First-principles data

At the PBEsol level, BeHgS2 (I-42d) shows a volume of 18.7 Å³/atom.